At the DFT-r2SCAN level, near-interfacial V_O defect with one N atom added, a-Al2O3 on a-SiO2 (z = 1.2 Å into amorphous Al2O3, with z = 0 at interface 1) (remark: one site in one model; the glass itself may hold the carrier; includes a wider rearrangement of the stack; the same calculation in HSE06 missed its lab check) shows a transition level above valence band of amorphous Al2O3 (+2/+1) of 0.79 eV and a transition level above valence band of amorphous Al2O3 (+1/0) of 0.83 eV.